DFT results

When the reaction [C5H13O2Si]* + Mo(PhEt)2 → [C5H13O2Si]Mo(PhEt)* + PhEt (Mo(PhEt)2 = bis(ethylbenzene)molybdenum) at a full inhibitor layer of trimethoxy(propyl)silane (bound by Si(nPr)(OMe)3 + H* → SiC5H13O2* + CH4O; 2.8 per nm²) on non-crystalline SiO₂ with 4.1 surface OH groups per square nanometer (1.45 nm² cell, gas at 10 Pa) is calculated with transition-state theory on rev-vdW-DF2//r2SCAN+rVV10 (remark: not checked against measurements; from a constrained structure, not a true saddle; one patch of a glass that a learned potential made; the slab has a lower form; with estimated vibrations), the log₁₀ of the net reaction rate per surface site (s⁻¹) at 150 °C, side reactions ignored is -30.5, the log₁₀ of the net reaction rate per surface site (s⁻¹) at 250 °C, side reactions ignored is -25.0 and the log₁₀ of the net reaction rate per surface site (s⁻¹) at 350 °C, side reactions ignored is -21.3.